Simulation summary

Task: estimate the TM result for D019 WCo3 (P63/mmc).
Answer: average DOS within approximately ±0.4 eV of the Fermi level 0.728 states/eV per atom, spin polarization near the Fermi level -2.87 % and max. atomic spin moment m_s 0.397 μB

Q: What does r²SCAN+SOC give for the (010) facet of Ag2HgGeSSe3 (Cm) (12.4 Å slab) (remark: doubtful: it includes the strain energy of another functional's geometry)?
A: The surface energy γ is 0.33 J/m².

Task: estimate the HISS result for the (11-20) facet of MgPt2Ga (P63/mmc) (10.6 Å slab) (remark: doubtful: it includes the strain energy of another functional's geometry).
Answer: surface energy γ 1.38 J/m²

Q: What does HSE06 give for a neutral In-site vacancy (VIn) (site 1 of 3) in In3Al5P6Sb2 (Cm) (supercell size: 48 atoms, reference: pure elements) (remark: doubtful: it includes the strain energy of another functional's geometry)?
A: The E_f is 4.01 eV.

Q: What does OFR2 give for Ti2TaSi5Ge (P1)?
A: The average DOS within approximately ±0.4 eV of the Fermi level is 0.315 states/eV per atom.

Task: estimate the HSE06 result for Rb2CdCl2Br2 (I4/mmm).
Answer: unit cell dimension a 5.296 Å, lattice parameter c 17.04 Å, density 3.572 g/cm³, average nearest-neighbor distance ⟨d_NN⟩ 2.910 Å and average bond length from Rb to its 9 closest atoms 3.622 Å

Q: What does LDA give for the (100) facet of Mg2AuGaSe4 (I-42m) (8.9 Å slab)?
A: The computed bandgap is 0.99 eV.

Q: What does rVV10 give for Ta3Te2 (I4/mmm)?
A: The bulk modulus B_0 is 66 GPa.